DFT results

When a parallel bilayer of GaS on H-MoTe2 in AbA AbbA stacking (stacking sequence read from the bottom up, capital letters denote anions, lattice-matched by strain) is calculated with rev-vdW-DF2 (remark: not checked against measurements; sensitive to the choice of valence shells), the energy relative to AbA BccB stacking is 74.95 meV per unit cell and the interlayer separation measured between the facing planes of atoms is 3.945 angstrom.